First-principles data

Task: estimate the r²SCAN+rVV10 result for Cu2Mo2Te5 (P-3).
Answer: cell volume per atom 24 A^3/atom

Task: estimate the HSE06+D3 result for AgRuO₅P (P2₁2₁2₁).
Answer: total magnetic moment per atom 0.0 μB/atom

Task: estimate the r²SCAN result for Ca2NiAg (P2/m) (remark: the magnetic order is undecided).
Answer: largest site-resolved magnetic moment 0.20 Bohr magnetons, Js 0.02 T, absolute value of the spin polarization at EF 21 % and FM stabilisation energy against the most favourable competing order 0.0 meV per magnetic atom

Task: estimate the r²SCAN result for Fe₉ZnAl₁₇ intermetallic (I4mm).
Answer: theoretical Eg 0.0 eV

Task: estimate the derived from r²SCAN and from the RPA on formation and cohesion (on r²SCAN's orbitals) result for cubic Laves phase Cr₂Ti.
Answer: shift in formation energy E_f on going from DFT to RPA -0.18 eV/atom

Q: What does r²SCAN give for YFe₈Co₄ intermetallic (I4/mmm)?
A: The cell volume per atom is 13 A^3/atom.

Q: What does r²SCAN+U give for SrFe2O5 (Cmmm)?
A: The formation energy from the elements is -1.8 eV/atom.

Q: What does r²SCAN give for the (201) face of Mn₈Co₄Mg₃LiS₁₆ (P4̄m2)?
A: The specific surface energy is 0.8 J m-2.